According to r2SCAN, orthorhombic MnRuSi in Pnma has a C11 of 161 GPa, a C12 of 120 GPa, a C13 of 124 GPa, a C22 of 268 GPa, a C23 of 139 GPa and a C33 of 318 GPa.

At the r2SCAN level, BaAl2(P2O7)2 in P-1 shows a C24 of 8.4 GPa, a C25 of -0.8 GPa, a C26 of -19.4 GPa, a C34 of 3.8 GPa, a C35 of -4.4 GPa and a C36 of -10.9 GPa.